Ag3NO3Se (R3c): theory against experiment

Lattice constant c
- calculated, r²SCAN: 11.56 Å
- calculated, GGA-PBEsol: 11.62 Å
- calculated, HSE: 11.81 Å
- experiment: 11.372 Å (α)

Lattice constant a
- calculated, GGA-PBEsol: 8.365 Å
- calculated, r²SCAN: 8.458 Å
- calculated, HSE: 8.583 Å
- experiment: 8.462 Å (α)